orthorhombic IrZrHf2N in #63, He_i defect by DFT (r2SCAN) -> ΔM_tot of the cell on adding one He atom 0.00 Bohr magnetons
orthorhombic RhTi3N in #63, He_i defect by DFT (r2SCAN) -> ΔM_tot of the cell on adding one He atom 0.00 Bohr magnetons
monoclinic Ti8ON3 in #12, He_i defect by DFT (r2SCAN) -> ΔM_tot of the cell on adding one He atom 0.00 Bohr magnetons
monoclinic VMgSi2O6 in #15, He_i defect by DFT (r2SCAN) -> ΔM_tot of the cell on adding one He atom 0.00 Bohr magnetons